IrNi3Cu2 [P-3m1] by PBEsol (remark: without LO-TO splitting) -> top zone-centre optical mode 280 cm^-1
CdBe3S3Te [R3m] by N12 (remark: without LO-TO splitting) -> top zone-centre optical mode 595 cm^-1
La2HfRh4Sn3 [P-4m2] by PET-MAD-S 1.6 (machine-learned potential) (remark: without LO-TO splitting) -> top zone-centre optical mode 212 cm^-1
C12H16HgN2S8 [C2/m] by r2SCAN+D3(BJ) (remark: without LO-TO splitting) -> top zone-centre optical mode 3206 cm^-1
InGaAs2 [P3m1] by PET-OMat-S (machine-learned potential) (remark: without LO-TO splitting) -> top zone-centre optical mode 229 cm^-1
C6H5IN2 [P-1] by rVV10 (remark: without LO-TO splitting) -> top zone-centre optical mode 3140 cm^-1
SrMg2Pt [Cmcm] by PET-OMat-S (machine-learned potential) (remark: without LO-TO splitting) -> top zone-centre optical mode 259 cm^-1
Lu3Co2Zn [P4/mmm] by PBEsol (remark: without LO-TO splitting) -> top zone-centre optical mode 176 cm^-1
Pd2CuSn4 [C2/m] by MACE-MPA-0 (machine-learned potential) (remark: without LO-TO splitting) -> top zone-centre optical mode 171 cm^-1
Y4Pd3Pt [P4/mmm] by MACE-MPA-0 (machine-learned potential) (remark: without LO-TO splitting) -> top zone-centre optical mode 150 cm^-1
methane [I-43m], at 1.5 GPa by PET-MAD-S 1.6+D3(BJ) (machine-learned potential) (remark: without LO-TO splitting) -> top zone-centre optical mode 3156 cm^-1
MgTaNi2 [P4/mmm] by PBEsol (remark: without LO-TO splitting) -> top zone-centre optical mode 273 cm^-1
LuFeSi [Pnma] by PBEsol (remark: without LO-TO splitting) -> top zone-centre optical mode 365 cm^-1
AlB2-type hafnium diboride [P6/mmm], +3% uniaxial strain along [0001], other dimensions held by r²SCAN (remark: without LO-TO splitting) -> top zone-centre optical mode 815 cm^-1
Hf3ScBi2As2 [P3m1] by PET-OMAD-S (machine-learned potential) (remark: without LO-TO splitting) -> top zone-centre optical mode 254 cm^-1
Lu2ScNbO7 [Cmcm] by MACE-MPA-0 (machine-learned potential) (remark: without LO-TO splitting) -> top zone-centre optical mode 934 cm^-1
MgMnCoPt [F-43m] by MACE-MPA-0 (machine-learned potential) (remark: without LO-TO splitting) -> top zone-centre optical mode 327 cm^-1
CsKH2I4 [I422] by PBEsol (remark: without LO-TO splitting) -> top zone-centre optical mode 903 cm^-1
Cs4Ge2Cl4IBr3 [Amm2] by PBEsol (remark: without LO-TO splitting) -> top zone-centre optical mode 231 cm^-1
Ta2W3Nb2 [R-3m] by PBEsol (remark: without LO-TO splitting) -> top zone-centre optical mode 234 cm^-1
CsBaP [F-43m] by PET-OMAD-S (machine-learned potential) (remark: without LO-TO splitting) -> top zone-centre optical mode 159 cm^-1
ZrFePt4 [F-43m] by SevenNet-0 (machine-learned potential) (remark: without LO-TO splitting) -> top zone-centre optical mode 267 cm^-1
LaAu2CuGa2 [P-3m1] by PET-OMat-S (machine-learned potential) (remark: without LO-TO splitting) -> top zone-centre optical mode 183 cm^-1
Rb2SI4 [I4/mmm] by MACE-MPA-0+D3(BJ) (machine-learned potential) (remark: without LO-TO splitting) -> top zone-centre optical mode 215 cm^-1